Calculated properties

crystal	system	theory	remark	quadrupole coupling C_Q of ¹⁷O [MHz]
gallium zinc oxide (amorphous, 1 Ga per 1 Zn)	O atom (bonded to 1 Ga and 3 Zn; 3.99 Å from the defect) at an O vacancy holding one H (charge -1; as H on metal; the missing O was bonded to 1 Ga and 2 Zn; nearest metals Zn at 1.5 Å, Zn at 2.1 Å, Ga at 2.7 Å, Ga at 2.9 Å and Ga at 3.4 Å)	HSE06 on r2SCAN geometries	such values missed their lab check; a learned potential made the glass; metals trap two of the electrons	4.24